Computed values

ordered MgBr1.5I0.5 in P3m1, -1.5% [11-20] uniaxial strain by HSE06@PBE => calculated lowest direct bandgap 3.890 eV
rutile GeO2 by HSE06 => calculated energy band gap 3.0 eV; vs expt.: band gap = 4.68 eV (rutile)
In2Ga2Al3Sb7 in I-4m2 by PBE0 => calculated energy band gap 1.6 eV
TiPI in P3m1, at 1 GPa by LDA => cell volume per atom 22 Å3/atom
Ba2LaAg5S6 in C2/m, +1.2% isotropic strain within the (001) plane by HSE06@PBE => calculated energy band gap 2.4 eV
TaNbO5 in Pmc21, -1.2% biaxial strain in the (010) plane by HSE06@PBE => calculated energy band gap 4.6 eV
Mo3Ir in Pmm2 by LDA (remark: doubtful: it includes the strain energy of another functional's geometry) => enthalpy of formation 0.1 eV atom⁻¹
cubic perovskite KMnF3 in Pm-3m by LDA (remark: not the ground state; doubtful: it includes the strain energy of another functional's geometry) => enthalpy of formation -2.7 eV atom⁻¹
Cs2Ge2Cl3Br3 in P-4m2, at 0.5 GPa by PET-OMAD-S (machine-learned potential) => cell volume per atom 30 Å3/atom
WTiAl10 in P312, -3% uniaxial strain along [0001] by PBEsol (remark: doubtful) => density of states within about 0.4 eV of the Fermi energy 0.468 states/eV per atom
RbCuScN2 in P-4m2, +3% [100] uniaxial strain by LDA => density of states within about 0.2 eV of the Fermi energy 0.652 states/eV per atom, maximum spin magnetic moment on a single atom 0.000 μB
Cr2PAs in Pmn21, +2% uniaxial strain along [010] by MACE-MPA-0 (machine-learned potential) => energy relative to the unstrained structure 3.112 meV/atom, uniaxial normal stress (compression negative) 3.667 GPa
B1 NaI by HSE06@PBE => calculated lowest direct bandgap 4.575 eV; vs expt.: band gap = 5.9 eV (300 K, Tl-activated scintillator)
CsCl-type AlPt by PBEsol => density of states within about 0.2 eV of the Fermi energy 0.326 states/eV per atom, average band velocity magnitude at E_F 10.23 10⁵ m/s
In3P2As in P3m1 by PBE => lattice parameter a 4.267 Å, cell parameter along the c axis 10.46 Å, ρ 4.846 g/cm^3, mean NN distance 2.596 Å
BaMnPBi in I4/mmm by TPSS => total magnetic moment per atom 0.0 μB/atom